| crystal | space group | system | method | result |
|---|---|---|---|---|
| Sn2S2SeTe | P3m1 | P3m1 chemical order, 10% hetero-pairs | DFT-LDA | near-Fermi-level density of states (DOS, window half-width ≈ 0.4 eV) 0.274 states/eV per atom |
| W3ReSe8 | P-6m2 | +0.8% uniaxial deformation along [11-20] | PBE+D3(BJ) | near-Fermi-level density of states (DOS, window half-width ≈ 0.4 eV) 0.245 states/eV per atom; DOS spin polarization near EF 18.63 %; largest local magnetic moment (spin contribution) 0.347 μB; strain energy Es 0.462 meV atom⁻¹; longitudinal stress in uniaxial tension (+) or compression (−) 1.065 GPa |
| ZrTi3S4Se4 | P3m1 | - | DFT (PBEsol) | near-Fermi-level density of states (DOS, window half-width ≈ 0.4 eV) 0.280 states/eV per atom |
| WSTe | Pm | under uniaxial strain of -3% in the [010] direction, other dimensions fixed | DFT-LDA | near-Fermi-level density of states (DOS, window half-width ≈ 0.4 eV) 0.295 states/eV per atom |
| cubic PbVO3 | Pm-3m | no spin | WC | near-Fermi-level density of states (DOS, window half-width ≈ 0.4 eV) 0.377 states/eV per atom |
| HfPd3 | R-3m | lattice parameters set to HfNi3 values | r2SCAN meta-GGA | near-Fermi-level density of states (DOS, window half-width ≈ 0.4 eV) 0.171 states/eV per atom |
| CsNaOs4O12 | I-4m2 | - | DFT (PBEsol) | near-Fermi-level density of states (DOS, window half-width ≈ 0.4 eV) 0.536 states/eV per atom |
| TaNb4VN6 | P-6 | - | r2SCAN meta-GGA | near-Fermi-level density of states (DOS, window half-width ≈ 0.4 eV) 0.196 states/eV per atom |
| Pb2SnNb3O9 | P4/mmm | - | DFT (PBEsol) | near-Fermi-level density of states (DOS, window half-width ≈ 0.4 eV) 0.350 states/eV per atom |
| W3NbS5Se3 | P3m1 | - | r2SCAN meta-GGA | near-Fermi-level density of states (DOS, window half-width ≈ 0.4 eV) 0.232 states/eV per atom |
| ordered Si0.5Ge2.5Sb4 | Pm | - | DFT (PBE) | near-Fermi-level density of states (DOS, window half-width ≈ 0.4 eV) 0.306 states/eV per atom |
| vanadium dioxide | Fd-3m | - | r2SCAN meta-GGA | near-Fermi-level density of states (DOS, window half-width ≈ 0.4 eV) 0.546 states/eV per atom; DOS spin polarization near EF 87.53 %; stiffness matrix element C11 115.9 GPa; stiffness matrix element C12 118.2 GPa; stiffness matrix element C44 24.27 GPa; largest local magnetic moment (spin contribution) 1.030 μB |